crystal, space group, case, functional, remark, result
GeBi2Sb2Se7, P3m1, -, DFT-LDA, -, atomic volume 25 A^3/atom
LiZnP, #216, -, HSE06@PBE, -, calculated smallest direct gap 2.629 eV
ordered Cs₀.₅Rb₀.₅Cl, #164, -, DFT (PBE), -, E_form -2.0 eV per atom
LaN, #186, lattice fixed to that of AcN, DFT (PBEsol), without LO-TO splitting, highest-frequency Γ mode without LO–TO splitting 383 cm^-1